Calculated properties

Formula & Symmetry & Method & Remark & Mixing energy relative to Nb₄Ru and Ta₄Ru in the R3̄m structure [meV atom⁻¹] \\
\hline
TaNb3Ru & Cm & HSE & doubtful: it includes the strain energy of another functional's geometry & 19.07 \\